DFT results

amorphous SiO2 with 4.1 OH/nm², inhibitor layer of imidazole (bound by imidazole → imidazole*), simulation cell cross-section 1.45 nm²
functional: ωB97M-V//r2SCAN+rVV10
remark: r2SCAN+rVV10 missed its lab check on layers' densities and losses; one patch of a glass that a learned potential made; the slab has a lower form; this layer may not form
saturation coverage (until sites run out or further molecules gain over 0.5 eV less than the first): 4.8 molecules per nm²